DFT results

[EAM (force field)] intermetallic NiAu4Cu5 in No. 123 (remark: without LO-TO splitting): top zone-centre optical mode = 235 cm⁻¹
[PET-MAD-S 1.6 (machine-learned potential)] rubidium sodium mercury fluoride Rb2NaHgF6 in No. 87 (remark: without LO-TO splitting): top zone-centre optical mode = 486 cm⁻¹
[SevenNet-l3i5 (machine-learned potential)] Ba3Ti2O6 in I4/mmm (remark: without LO-TO splitting): top zone-centre optical mode = 526 cm⁻¹
[PET-MAD-S 1.6 (machine-learned potential)] intermetallic AuZn5 in No. 11 (remark: doubtful; without LO-TO splitting): top zone-centre optical mode = 178 cm⁻¹
[DFT-PBEsol] cesium lithium mercury fluoride CsLiHgF6 in No. 149 (remark: without LO-TO splitting): top zone-centre optical mode = 450 cm⁻¹
[rVV10] Ta2Pt3S2Se8 in No. 12 (remark: without LO-TO splitting): top zone-centre optical mode = 303 cm⁻¹
[DFT-r2SCAN] intermetallic Ir2CoZn in No. 160 (remark: without LO-TO splitting): top zone-centre optical mode = 278 cm⁻¹
[DFT-PBEsol] strontium zinc oxide (SrZnO2) in No. 166 (remark: without LO-TO splitting): top zone-centre optical mode = 759 cm⁻¹
[PET-OMat-S (machine-learned potential)] intermetallic Pd4Au5 in No. 71 (remark: without LO-TO splitting): top zone-centre optical mode = 168 cm⁻¹
[DFT-PBEsol] RbLiCdS2 in C2/m (remark: without LO-TO splitting): top zone-centre optical mode = 391 cm⁻¹
[PET-OMAD-S (machine-learned potential)] intermetallic CsNa2Bi in No. 164 (remark: without LO-TO splitting): top zone-centre optical mode = 159 cm⁻¹
[DFT-PBEsol] B4P2AsSb in No. 160 (remark: without LO-TO splitting): top zone-centre optical mode = 796 cm⁻¹
[PET-OMat-S (machine-learned potential)] intermetallic MoCo3Al2 in No. 123 (remark: without LO-TO splitting): top zone-centre optical mode = 374 cm⁻¹
[DFT-PBEsol] ordered Mg0.4Zn0.6S0.8Se0.2 in No. 8 (remark: without LO-TO splitting): top zone-centre optical mode = 366 cm⁻¹
[MACE-MPA-0 (machine-learned potential)] intermetallic Mg4CuIn in No. 15 (remark: without LO-TO splitting): top zone-centre optical mode = 252 cm⁻¹
[DFT-PBEsol] strontium technetium oxide SrTcO3 in No. 12 (remark: without LO-TO splitting): top zone-centre optical mode = 788 cm⁻¹